Computed values

Task: estimate the PBEsol+DMFT result for MgNdNi2P2 [P-3m1, no. 164].
Answer: largest paramagnetic-state d-shell local moment at long times 0.068 Bohr magnetons, largest equal-time local magnetic moment of any d shell 0.942 Bohr magnetons and quasiparticle mass enhancement 1.205

Task: estimate the PBEsol+DMFT result for Ti8Co6PdPt [P2/m, no. 10].
Answer: largest paramagnetic-state d-shell local moment at long times 0.584 Bohr magnetons, largest equal-time local magnetic moment of any d shell 1.635 Bohr magnetons and quasiparticle mass enhancement 1.656